According to r²SCAN+rVV10, the etch step ClF3(g) → ClF2 (on 1 S and 1 Zn) + F (on 1 Zn) (ClF3 breaking its Cl-F bond) on zinc blende ZnS(110), unpassivated (cell area 1.22 nm²) has a Bader charge of the reacting Zn atom at the transition state of 0.98 e, a Bader charge of the reacting S atom at the transition state of -0.65 e, a Bader charge of the reacting Cl atom at the transition state of 0.92 e and a Bader charge of the reacting F atom at the transition state of -0.47 e.